Simulation summary

| compound | symmetry | case | functional | remark | result |
|---|---|---|---|---|---|
| ZrMnGe | P-62m | parallel spin alignment | r2SCAN | - | magnetic moment per atom 0.95 μ_B/atom |
| NaGaSbH | P63mc | - | AM05 | - | calculated minimum direct band gap 0.963 eV |
| UCuSb | P63/mmc | - | r2SCAN | doubtful: the cell is unstable against strain in DFT | C11 93.85 GPa; C12 122.9 GPa; C13 59.67 GPa; C33 120.3 GPa; C44 74.39 GPa |
| Sn3Ti2SSe9 | P3m1 | - | B3PW91 | - | calculated E_g 1.04 eV |
| Cs2PdTe2 | Immm | - | MACE-MPA-0 (machine-learned potential) | without LO-TO splitting | highest Γ-point phonon frequency 180 cm⁻¹ |
| Sc8SnSi3N2 | Amm2 | - | HSE06 | doubtful: it includes the strain energy of another functional's geometry | ΔE_f -1.10 eV/atom |
| Cd3HgZn4Se8 | R3m | - | Stillinger-Weber (force field) | - | mean atomic volume 25.1 Å3/atom |
| V3Co7 | C2/m | (100) biaxial strain, ε_∥ = +1%, ε_⊥ = 0 | r2SCAN | - | mean distance to the closest neighbouring atom 2.431 Å; shortest center-to-vertex distance in the V coordination polyhedron 2.396 Å; largest V–ligand distance in the first coordination shell 2.744 Å |
| MgHg3Se4 | Amm2 | - | TM | doubtful: it includes the strain energy of another functional's geometry | relative energy E_rel (reference: I-42m ordering) 0.008 meV per atom |
| Ag4Ge2S4TeSe | Cm | biaxially strained by +2% in the (001) plane | PET-MAD-S 1.6 (machine-learned potential) | - | strain energy per atom 4.421 meV per atom; average in-plane normal stress (+ tensile, − compressive) 1.488 GPa |
| InGaSSe | R3m | biaxially strained by -0.8% in the (0001) plane | HSE06+D3 | - | mean atomic volume 25.5 Å3/atom |
| BaEu2Cu6Al3 | C2/m | biaxially strained by +3.6% in the (010) plane | r2SCAN | - | magnetic moment per atom 1.23 μ_B/atom |